Computed values

Q: What does HSEsol give for Ag1 Pd5 Zn4 (P4/mmm, #123)?
A: The DOS within ~0.2 eV of E_F is 0.210 states/eV per atom.

Task: estimate the PET-OMat-S+D3(BJ) (machine-learned potential) result for the In_Zn defect (site 4 of 4) in ordered Mg₀.₅Zn₀.₅S₀.₆₂₅Se₀.₃₇₅ (P3m1, #156) (on 1 of 12 sublattice sites).
Answer: energy of substitution 1.1 eV

Q: What does r2SCAN give for Ga substituting for Ge in stannite Cu2CdGeSe4 (I-42m) (1 in 4)?
A: The lattice parameter a is 5.751 Å, the cell length c is 11.16 Å, the doped-site bond distance d_avg, averaged over the 4 nearest neighbours is 2.416 Å and the atomic volume change ΔΩ/Ω_0 is -0.082 %.

Task: estimate the PBEsol result for a (100)-oriented surface of Ag1 Al1 Mg2 S4 (I4̄2m, #121) (film 8.5 angstroms in thickness).
Answer: IP 6.3 eV

Task: estimate the PET-OMat-S (machine-learned potential) result for Co3 Mn2 Ni3 (P4mm, #99).
Answer: B_0 111 GPa

Task: estimate the PBEsol result for the V_Au× defect (site 3 of 3) in Au4 Ga3 Y2 Zn1 (P4̄m2, #115) (supercell size: 30 atoms, reference: pure elements).
Answer: formation energy 1.3 eV

Task: estimate the rVV10 result for the V_W× defect (site 2 of 3) in S7 Se1 Sn1 W3 (P3m1, #156) (supercell size: 36 atoms, reference: pure elements).
Answer: formation energy 4.4 eV

Task: estimate the r2SCAN result for a (100)-oriented surface of Cu6 Mn1 Pt2 (C2/m, #12) (film 10.5 angstroms in thickness) (remark: not the ground state).
Answer: DOS within ~0.2 eV of E_F 0.384 states/eV per atom, near-E_F spin polarization -6.90 % and largest on-site spin moment 3.983 Bohr magnetons

Task: estimate the r2SCAN result for a (101̄0)-oriented surface of Ag2 Co1 Cu3 (P3̄m1, #164) (film 4.6 angstroms in thickness).
Answer: DOS within ~0.2 eV of E_F 0.417 states/eV per atom, near-E_F spin polarization -31.15 % and largest on-site spin moment 2.038 Bohr magnetons

Q: What does HSE06 give for a (100)-oriented surface of Fr1 K2 Nb1 O4 (I4̄2m, #121) (film 16.2 angstroms in thickness)?
A: The computed smallest direct gap is 4.304 eV.

Q: What does PBEsol give for N1 Ti1 Zr1 (Pmn2₁, #31) (remark: without LO-TO splitting)?
A: The highest optical phonon frequency at Γ is 587 cm⁻¹.

Q: What does r2SCAN+D3(BJ) give for a 2D sheet of Hf2 P1 Se2 (R3̄m, #166) (1 ML)?
A: The E_form is -1.4 eV/atom.

Q: What does HSE06 give for a (110)-oriented surface of wolframite NiWO₄ (film 7.1 angstroms in thickness) (remark: not the ground state)?
A: The computed bandgap energy is 3.4 eV.
Measurements on bulk NiWO4 (wolframite, P2/c) find a band gap of 2.97 eV.

Q: What does HSE06 give for a (100)-oriented surface of Bi1 K1 O2 (C2/c, #15) (film 15.9 angstroms in thickness)?
A: The computed bandgap energy is 2.9 eV.

Task: estimate the HSE06 result for a (001)-oriented surface of Ge1 Mn1 Zr1 (I4/mmm, #139) (film 13.5 angstroms in thickness).
Answer: WF 3.3 eV

Q: What does HSE06 give for the Ga_Zr× defect in Ga1 Zn1 Zr4 (I422, #97) (supercell size: 24 atoms, reference: pure elements) (remark: doubtful: it includes the strain energy of another functional's geometry)?
A: The formation energy is 0.3 eV.